Computed values

compound & symmetry & system & method & remark & result & measured \\
\hline
orthorhombic NbTa3 & Cmcm & - & GGA-PBEsol & without LO-TO splitting & highest phonon wavenumber at q = 0 (without LO–TO splitting) 195 1/cm & - \\
rhombohedral dititanium nitride & R-3m & pressure: 8 GPa & r²SCAN & - & lattice constant a 2.969 Å; length of lattice vector c 14.09 Å; mass density 5.082 g cm⁻³; mean nearest-neighbour distance 2.052 Å; mean bond length between the Ti site and its 3 nearest neighbours 2.052 Å & Ti2N (P42/mnm) at ambient pressure: density 4.913 g/cm³ (X-ray density) \\
chalcostibite CuSbS2 & Pnma & +1.5% uniaxial strain along [100] & DFT-LDA & - & computed VBM–CBM gap 0.63 eV & CuSbS2 (Pnma): band gap 1.5 eV (direct, p-type) \\
rhombohedral Mg7Se2Te5 & R3m & - & SCAN+rVV10 & - & computed VBM–CBM gap 2.37 eV & - \\
orthorhombic Bi2NbTa & Pmm2 & - & HSE & - & formation energy per atom 0.33 eV atom⁻¹ & - \\
tetragonal Cd5S4Te & I-4 & - & PET-OMat-S+D3(BJ) (machine-learned potential) & without LO-TO splitting & highest phonon wavenumber at q = 0 (without LO–TO splitting) 286 1/cm & - \\
orthorhombic Ir3CoTi4La2 & Amm2 & - & r²SCAN & - & formation energy per atom -0.69 eV atom⁻¹ & - \\
monoclinic HgAg2SiOTe3 & Cm & - & r²SCAN & - & computed minimum direct band gap 0.826 eV & - \\
monoclinic Zr2HfSc3P6 & C2/m & - & r²SCAN & - & mean density of states in a window of roughly ±0.4 eV centred on EF 0.348 states/eV per atom & - \\
Ca2SnSe2S & Imm2 & +1.5% biaxial strain in the (001) plane & GGA-PBEsol & - & computed VBM–CBM gap 1.25 eV & - \\
triclinic Mo2Ta8TiHf & P-1 & - & GGA-PBEsol & - & mass density 14.85 g cm⁻³; mean nearest-neighbour distance 2.764 Å; lattice constant a 5.380 Å; cell parameter along the b axis 6.453 Å; length of lattice vector c 7.166 Å; average distance between Ti and its 8 nearest neighbours 2.849 Å & - \\
cubic KRbF2 & Fm-3m & - & r²SCAN & - & volume per atom 17.7 Å³/atom & - \\
orthorhombic AgSi2P3 & Imm2 & - & GGA-PBEsol & - & formation energy per atom -0.13 eV atom⁻¹ & - \\
tetragonal In2Ag3PdZr2 & P-4m2 & - & LAK & - & computed VBM–CBM gap 0.00 eV & - \\
monoclinic ZrSnSi2O7 & C2 & - & GGA-PBEsol & - & Debye temperature from elastic wave velocities 515.7 K & - \\
NaTi2BiO6 & R3 & - & r²SCAN & - & volume per atom 11.7 Å³/atom & - \\
monoclinic Cu4Cs4TeSe3 & Cm & - & MACE-MPA-0 (machine-learned potential) & - & Voigt–Reuss–Hill shear modulus 4.86 GPa; Young's modulus (Voigt–Reuss–Hill average) 12.83 GPa; largest normal-mode wavenumber at the simulation cell's Brillouin-zone center 304.2 1/cm; mixing energy relative to CsCuSe and CsCuTe in the Cmcm structure 6.807 meV per atom; Poisson's ratio (Hill) 0.321; vL (polycrystal) 2.126 km s⁻¹ & - \\
cubic copper(I) oxide & Pn-3m & uniaxial [110] strain of -3% & GGA-PBEsol & - & lowest zone-centre optic mode frequency (negative when imaginary) 63.82 1/cm & - \\
monoclinic In2Li2S3Se & C2 & - & GGA-PBEsol & - & average electronic part of the relative permittivity 5.383; static refractive index n(0) averaged over directions 2.320 & - \\
Cs2SrZn2Se2S2 & C2/m & - & HSE & - & computed VBM–CBM gap 3.24 eV & - \\
Ag2FeSiS4 & Fmm2 & - & GGA-PBEsol & - & largest normal-mode wavenumber at the simulation cell's Brillouin-zone center 472.3 1/cm; largest atomic spin magnetic moment 3.034 μ_B & - \\
orthorhombic Al2GaSb3 & Imm2 & - & r²SCAN & without LO-TO splitting & highest phonon wavenumber at q = 0 (without LO–TO splitting) 316 1/cm & - \\
Cu2MnSiSe4 & I-42m & - & DFT-LDA & - & Voigt–Reuss–Hill shear modulus 25.71 GPa; Young's modulus (Voigt–Reuss–Hill average) 69.47 GPa; C11 100.0 GPa; C12 72.50 GPa; C13 64.21 GPa; C33 98.05 GPa & - \\
monoclinic Ti2SSeTe2 & Pm & - & optB88-vdW & - & mean density of states in a window of roughly ±0.2 eV centred on EF 0.405 states/eV per atom & - \\
tetragonal TiHgCu2Se4 & I-42m & - & GGA-PBEsol & without LO-TO splitting & highest phonon wavenumber at q = 0 (without LO–TO splitting) 323 1/cm & - \\
rhombohedral Zn6CdS7 & R3m & - & PET-MAD-S 1.6+D3(BJ) (machine-learned potential) & - & volume per atom 20.0 Å³/atom & - \\
Zr4S3SeTe4 & P3m1 & on the lattice of Sn4S3SeTe4 & rVV10 & - & mean nearest-neighbour distance 2.746 Å; mean bond length between the Zr site and its 6 nearest neighbours 2.803 Å & - \\
rhombohedral Sn9C & R3m & - & r²SCAN & - & formation energy per atom 0.39 eV atom⁻¹ & - \\
tetragonal CaCsH2F & P4/mmm & - & HSE & doubtful: it includes the strain energy of another functional's geometry & formation energy per atom -1.49 eV atom⁻¹ & - \\
tetragonal AuKC2 & P4_2/mmc & (001) biaxial strain, ε = -2.4% & r²SCAN & - & low-frequency dielectric constant 8.3 & - \\
CdZn3O4 & P-4m2 & - & MACE-MPA-0+D3(BJ) (machine-learned potential) & - & Voigt–Reuss–Hill shear modulus 30.19 GPa; Young's modulus (Voigt–Reuss–Hill average) 83.64 GPa; C11 181.6 GPa; C12 71.73 GPa; C13 111.0 GPa; C33 142.3 GPa & - \\
rhombohedral Ga3In2AsP4 & R3m & - & HSE & - & computed minimum direct band gap 1.065 eV & - \\